First-principles data

Q: What does r²SCAN+rVV10 give for TMA/Ru(10-10) (clean surface) (not dissociated, surface concentration 1.09E14 cm-2) (remark: partly dissociated, with a bond stretched by over 18%; at best metastable, as a reacted form is lower in r2SCAN+rVV10)?
A: The Q_Bader(adsorbate), net is 0.53 e and the adsorption-induced work function change is -0.55 eV.

Q: What does PBEsol give for the band of the bend of OH bonded to Hf (one mode per cell) at the reacting site before the step OH* + aniline → NHPh* + H2O on hydroxylated m-HfO2(-111) surface (OH coverage: 2.3 nm⁻² terminal, 2.3 nm⁻² bridging) (1.3 nm² surface cell) (remark: not checked against measurements)?
A: The infrared band strength per cell for out-of-plane polarisation is 18 km/mol.

Q: What does r2SCAN give for a Ga atom (with a share of the trapped electrons; neighbours O at 1.86, 1.89 and 1.97 Å; nearest metal In at 2.77 Å; 1.41 Å from the defect) at an O vacancy holding one H (charge -1; as H on metal; the missing O was bonded to 1 In and 2 Ga; nearest metals Ga at 1.4 Å, In at 1.9 Å, Ga at 2.1 Å, In at 3.4 Å and Ga at 3.5 Å) in amorphous In-Ga-Zn oxide (In:Ga:Zn = 1:4:1) (remark: not checked against measurements; a learned potential made the glass; metals trap two of the electrons, and in HSE06 such forms are almost never as stable as charge +1; without the cell's charged background, about 0.2 eV higher per unit of positive charge; with the core hole its sign may differ)?
A: The initial-state ΔBE(Ga 1s) vs. the Ga mean in the defect-free film is -0.23 eV and the initial-state Ga 1s core-level binding energy shift relative to the same atom in the defect-free structure is 0.07 eV.

Task: estimate the r²SCAN + T-matrix and Boltzmann transport result for a Na_Ga center in ZnInGaO4 (space group R3m) (ordered cell, defect charge -2, defect density 1e20 cm⁻³, scattering by free carriers not included) (remark: this method missed its lab check on dopants that give free carriers; the defect's scattering is probably a little low; the real, disordered material conducts heat much less well).
Answer: κ_lat perpendicular to c at 300 K 23.1 W/mK and lattice thermal conductivity along the c axis at 300 K 17.4 W/mK

Q: What does r²SCAN + transition-state theory with a kT/h prefactor give for a near-interface dangling-bond defect on a Si atom bonded to two other Si atoms and one O, in La-doped HfO2/SiO2 on (001) silicon (0.4 Å into the Si from interface 4, the lower (001) face of Si against SiO2, total charge 0, reaction: Si• + H2 → Si-H + H) (remark: one path at one site in one model; the released atom ends up bonded, not free; the same calculation in HSE06 missed its lab check)?
A: The common logarithm of the forward rate coefficient in s⁻¹, with zero-point correction, at 125 °C is 1.2, the common logarithm of the forward rate coefficient in s⁻¹, with zero-point correction, at 400 °C is 6.2, the log10 k_r (s⁻¹, ZPE-corrected, T = 125 °C) is -3.8 and the log10 k_r (s⁻¹, ZPE-corrected, T = 400 °C) is 3.3.

Task: estimate the optB88-vdW//rev-vdW-DF2 result for Mo(NH3)I on Mo/N-terminated β-Mo2N(001) (remark: the same calculation in rev-vdW-DF2 missed its lab check).
Answer: formation energy taking Mo(s), HI(g), NH3(g) and H2(g) as the reference states -1.95 eV

Task: estimate the B3LYP-D4/C-PCM with 12 explicit outer waters result for the monocation [Cr(OH)2(H2O)4]⁺ in water solution (octahedral quartet, three unpaired electrons).
Answer: d_avg(Cr–OH) 1.935 Å, Cr–water bond distance (avg.) 2.046 Å, ⟨n_HB⟩ donated to outer-shell waters 9.3 and mean count of accepted hydrogen bonds from outer-sphere water 5

Task: estimate the r2SCAN result for the Cu_i–C_Si complex in alpha-quartz SiO2 (charge +1, C2 symmetry, atom: the defect's C, with 4 O as neighbours) (remark: the structure may be metastable in r2SCAN).
Answer: highest single-atom vibrational wavenumber with all other atoms frozen 1033 1/cm, Einstein wavenumber along the intermediate principal axis (all other atoms fixed) 931 1/cm and lowest principal Einstein frequency of the atom with the rest of the lattice held fixed 836 1/cm